Computed values

Calculations on trigonal Mg$_3$CdZn$_2$O$_6$ (P3m1) with RPBE yield a computed width of the largest electronic gap close to E$_F$ of 1.187 eV and a computed energy gap between occupied and unoccupied states of 1.187 eV.

Calculations on P substituting for S in Pb2SSe (R-3m) (1 in 7) with DFT-PBE yield a length of lattice vector a of 4.317 Å, a unit-cell parameter c of 21.08 Å, an average of the 6 shortest interatomic distances from the doping site of 2.941 Å and a per-atom volume change ΔV/V$_0$ of -0.657 %.

Calculations on HfZrTiN3 (P3m1) (under +3% of biaxial strain in the (0001) plane) with DFT (LDA) yield a density of states within about 0.4 eV of the Fermi energy of 0.361 states/eV per atom.

Calculations on CdSnSb2 (P3m1) with DFT (LDA) yield a density of states within about 0.2 eV of the Fermi energy of 0.274 states/eV per atom and a mean magnitude of the group velocity on the Fermi surface of 3.589 10⁵ m/s.

With MACE-MPA-0 (machine-learned potential), we obtain for the (100) surface of HfO2 (P42/nmc) (5.3 Å film) a γ$_{surf}$ of 1.63 J/m2.

Calculations on a (11$\bar{2}$0)-oriented trigonal CoCuGa$_3$ surface (P3m1) (4.1 Å thick layer) with DFT-PBEsol yield a density of states within about 0.2 eV of the Fermi energy of 0.663 states/eV per atom.

Calculations on a freestanding sheet of rhombohedral BiSbSe$_3$ (R3m) (2 ML) with PBE+D3(BJ) yield a cleavage energy of 0.41 J/m2.

With DFT-PBE, we obtain for Ga2AlAsSb2 (Imm2) (remark: doubtful: it includes the strain energy of another functional's geometry) a heat of formation of -0.21 eV/atom.

With vdW-DF-cx, we obtain for a (110)-oriented bcc tungsten surface (20.1 Å thick layer) an E$_{vac}$ − E$_F$ of 4.94 eV. Measurements on it find a work function of 5.3 eV (single crystal, (110) face, Richardson work function, from slope of Richardson plot, thermionic emission).

With DFT-PBEsol, we obtain for a (010)-oriented monoclinic Bi$_3$SbSe$_2$Te$_4$ surface (Cm) (4.3 Å thick layer) an average nearest-neighbor distance of 2.727 Å, an extent of the slab's atomic coordinates along the surface normal of 4.718 Å and a shortest interatomic distance d$_{min}$ of 2.628 Å.

Calculations on a (110)-oriented tetragonal VAu$_4$ surface (I4/m) (13.6 Å thick layer) with DFT-PBEsol yield a density of states within about 0.2 eV of the Fermi energy of 0.962 states/eV per atom, a spin polarization near the Fermi level of 52.80 % and a highest spin moment of any atom of 1.921 μB.

With DFT (r2SCAN), we obtain for a substitutional N impurity at the Ge site (next to 3 Ge and 1 Sn) in rhombohedral Sn$_4$SiGe$_5$ (R3m) (with 6.67% nitrogen) a length of lattice vector a of 4.204 Å, a unit-cell parameter c of 51.95 Å, an average of the 4 shortest interatomic distances from the doping site of 2.210 Å and a per-atom volume change ΔV/V$_0$ of -3.097 %.